Computed values

| formula | symmetry | theory | energy of formation [eV per atom] |
|---|---|---|---|
| KLiBa2Ge4Te | P-42m | r²SCAN+rVV10 | -0.64 |
| cubic Zr6Pd16Al7 | Fm-3m | r2SCAN meta-GGA | -0.88 |